DFT-r2SCAN predicts that an In atom (bonded to 5 O at 2.01 to 2.42 Å) in low-density amorphous InGaZnO<sub>4</sub> (4.75 g/cm³) (pristine, quenched model 5) (remark: such values missed their lab check, which had only other elements; a learned potential made the glass) has a C_Q (e²qQ/h) of ¹¹⁵In of 287 MHz and a η (EFG) of 0.78. HSE06 on r²SCAN geometries predicts that an In atom (with a share of the trapped electrons; neighbours O at 2.11, 2.17, 2.28 and 2.58 Å; nearest metal In at 2.79 Å; 2.97 Å from the defect) at an O vacancy holding one H (charge -1; as H on metal; the missing O was bonded to 3 In and 1 Ga; nearest metals Ga at 1.6 Å, In at 2.3 Å, In at 2.6 Å, In at 3.0 Å and In at 3.6 Å) in amorphous In-Ga mixed oxide with a molar In-to-Ga ratio of 3:1 (remark: such values missed their lab check, which had only other elements; a learned potential made the glass; it may ionize in a larger cell; metals trap two of the electrons, and in HSE06 such forms are almost never as stable as charge +1) has a C_Q (e²qQ/h) of ¹¹⁵In of 265 MHz and a η (EFG) of 0.78. HSE06 on r²SCAN geometries predicts that an In atom (bonded to 6 O; 3.69 Å from the defect) at interstitial H (charge -1; as H on metal; nearest metals In at 2.0 Å, In at 2.0 Å, In at 2.7 Å, In at 3.1 Å and In at 3.2 Å) in amorphous In-Zn mixed oxide with a molar In-to-Zn ratio of 5:1 (remark: such values missed their lab check, which had only other elements; a learned potential made the glass; usually not the lowest form at this charge; includes a lasting rearrangement of the glass; the sign means little, as η is near 1) has a C_Q (e²qQ/h) of ¹¹⁵In of -126 MHz. DFT-r2SCAN gives an In atom (bonded to 5 O at 2.09 to 2.17 Å) in amorphous oxide with a metal composition of In:Ga:Zn = 2:1:1 (pristine, quenched model 1) (remark: such values missed their lab check, which had only other elements; a learned potential made the glass) a C_Q (e²qQ/h) of ¹¹⁵In of 359 MHz and a η (EFG) of 0.41.